DFT results

α-Ga₂O₃:Ce (R-3c) with Ce_Ga on 3.12% of Ga sites, 1.3×10²¹ cm⁻³, neutral dopants arranged periodically, fixed undoped r2SCAN cell, without spin-orbit interaction
functional: LAK on r²SCAN geometries
remark: not checked against measurements; dopant states pin the Fermi level, so the carrier count is an estimate; the valence band edge is ill-defined
mean energy of the second-lowest majority-spin Ce f level in the conduction band (above the valence band edge): 5.67 eV
bottom of the second-lowest majority-spin Ce f level in the conduction band (above the valence band edge): 5.57 eV
top of the second-lowest majority-spin Ce f level in the conduction band (above the valence band edge): 5.77 eV
filling of the second-lowest majority-spin Ce f level in the conduction band: 0.0 %
share on Ce of the second-lowest majority-spin Ce f level in the conduction band: 90 %

Ce-doped MgZnO₂ (Pmc2₁) with 3.12% of the Mg sites replaced by Ce (6.6×10²⁰ cm⁻³), neutral dopants arranged periodically in an ordered alloy, fixed undoped r2SCAN cell, without spin-orbit interaction
functional: LAK on r²SCAN geometries
remark: not checked against measurements
mean energy of the second-lowest majority-spin Ce f level in the conduction band (above the valence band edge): 4.90 eV
bottom of the second-lowest majority-spin Ce f level in the conduction band (above the valence band edge): 4.02 eV
top of the second-lowest majority-spin Ce f level in the conduction band (above the valence band edge): 5.74 eV
filling of the second-lowest majority-spin Ce f level in the conduction band: 0.0 %
share on Ce of the second-lowest majority-spin Ce f level in the conduction band: 82 %